DFT results

* reaction of [Hf(OH)6]²⁻ with C6H5NO2 in water to give [Hf(C6H4NO2)(OH)5]²⁻ and H2O, ligand, in any protonation state: picolinate: ωB97M-V/SMD//B3LYP-D4 with no outer waters (remark: not checked against measurements, and ωB97M-V/SMD's mean absolute error on binding constants is 9.3 log units) log10 of the equilibrium constant at 25 °C 6.4, standard Gibbs energy of reaction at 25 °C -36.8 kJ/mol
* Hf–N bond breaking by HF(aq) aided by H3O⁺(aq) at an oxidized hafnium nitride surface (cluster model: Hf(OH)3-NH2), 3 further explicit waters, etchant at 1 mol/L, its parts already together, a path on which the metal first binds the new group: r²SCAN-D4/SMD//B3LYP-D4 (remark: this method missed its lab check; the change with temperature is unreliable; the metal has fewer neighbors than in many solids, so may react far more easily than its film; the metal may hold too few waters; ωB97M-V's barriers on metals are below measured ones) log10 of the Eyring rate per bond in s⁻¹ (80 °C, 1 mol/L of preassociated etchant) 6.8